vdW-DF-C09 gives Ru_Ir in NiIrSr2 (R3m) (1 in 7) a DOS near EF (about ±0.4 eV) of 1.122 states/eV per atom, a spin polarisation near the Fermi level of -10.95 %, a total spin magnetic moment of the cell of 2.319 μB and a largest atomic spin magnetic moment of 0.707 μB. SOGGA predicts that V_Nb^0 in IrNbTa2 (P42/mmc) (32-atom cell) has a DOS near EF (about ±0.4 eV) of 0.673 states/eV per atom. SG4 predicts that Au4MgBa2Ge3 (C222) has a DOS near EF (about ±0.4 eV) of 0.449 states/eV per atom. N12 predicts that Ni3Pt4 (R3) has a DOS near EF (about ±0.4 eV) of 1.528 states/eV per atom, a spin polarisation near the Fermi level of -37.29 % and a largest atomic spin magnetic moment of 0.674 μB.